First-principles data

With DFT-LDA, we obtain for the (001) KGaH2 surface (space group Cmcm, no. 63) (9.0 Å film) an IP of 2.80 eV. With r²SCAN+D3(BJ), we obtain for a 2D sheet of Hf5S5Se3Te2 (space group Cm, no. 8) (1 layer) an IP of 5.21 eV. Calculations on the (11-20) Cd2SSe surface (space group P3m1, no. 156) (6.3 Å film) with DFT (PBEsol) yield an IP of 5.94 eV. Calculations on a sheet of NbSeSI2 (space group P-1) (1 layer) with r²SCAN+D3(BJ) yield an IP of 5.48 eV. Calculations on a 2D sheet of HfZrS2Te2 with HSE06 hybrid DFT yield an IP of 5.37 eV. With MS-PBEl, we obtain for the (110) FrInO2 surface (space group I-42d, no. 122) (6.7 Å film) an IP of 4.21 eV. Calculations on the (110) RuNbO4 surface (space group I4_1md, no. 109) (9.6 Å film) with HSE06 hybrid DFT yield an IP of 7.22 eV. With DFT-LDA, we obtain for the (001) ZrSnO4 surface (space group C2/c, no. 15) (7.6 Å film) an IP of 6.91 eV. With DFT-LDA, we obtain for a sheet of 4H-AgI (space group P63mc) (2 layers) an IP of 5.84 eV. With vdW-DF2, we obtain for the (100) SrSbO2Cl surface (space group Cmcm, no. 63) (5.6 Å film) an IP of 6.55 eV. Calculations on the (11-20) CsLaTe2 surface (space group R3m, no. 160) (11.7 Å film) with r2SCAN meta-GGA yield an IP of 4.24 eV. With DFT (PBEsol), we obtain for the (010) Rb2HOBr surface (space group P2_1/m, no. 11) (11.0 Å film) an IP of 4.45 eV. With HSE06 hybrid DFT, we obtain for the (010) Cd2Hg2STe3 surface (space group Cm, no. 8) (6.7 Å film) an IP of 5.69 eV. With HSE06 hybrid DFT, we obtain for the (100) surface of NaMg2AlSe4 (space group I-42m) (12.6 Å film) an IP of 6.28 eV. Calculations on a (010)-oriented surface of barium zincate (BaZnO2) (space group Pna2_1, no. 33) (7.3 Å film) with HSE12 yield an IP of 5.12 eV. Calculations on the (100) CaAl2Se4 surface (space group I422, no. 97) (7.4 Å film) with r2SCAN meta-GGA yield an IP of 6.50 eV. With optPBE-vdW, we obtain for the (11-20) surface of Cd3Zn2SSe4 (space group R3m) (4.1 Å film) an IP of 5.98 eV. With r2SCAN meta-GGA, we obtain for the (010) Pt6Ge3Si surface (space group Amm2, no. 38) (3.5 Å film) an IP of 5.06 eV. With HSE06 hybrid DFT, we obtain for the (11-20) RbMgIrCl6 surface (space group P312, no. 149) (6.3 Å film) an IP of 7.25 eV. With HSE06 hybrid DFT, we obtain for the (110) Mg4CuO5 surface (space group I4/mmm, no. 139) (6.3 Å film) an IP of 4.23 eV. With r2SCAN meta-GGA, we obtain for a 2D sheet of Ge2Sb2Se5 (space group P-3m1, no. 164) (1 layer) an IP of 5.28 eV. Calculations on the (010) GaAl2N3 surface (space group Cc, no. 9) (4.7 Å film) with r2SCAN meta-GGA yield an IP of 5.45 eV. With r2SCAN meta-GGA, we obtain for the (001) surface of Ca2BN2F (space group Pnma) (14.9 Å film) an IP of 4.67 eV. With r2SCAN meta-GGA, we obtain for the (100) CsRbH2Cl4 surface (space group I422, no. 97) (7.2 Å film) an IP of 7.36 eV.